Computed values

| formula | case | functional | remark | ¹⁷O C_Q [MHz] | asymmetry parameter η of the electric field gradient tensor |
|---|---|---|---|---|---|
| melt-quenched amorphous InGaZnO$_4$ (quench rate 3 K/ps) | O atom (bonded to 1 In, 1 Ga and 1 Zn at 1.78 to 2.11 Å), melt-quench model no. 8, without defects | DFT-r2SCAN | such values missed their lab check; a learned potential made the glass | -4.71 | 0.69 |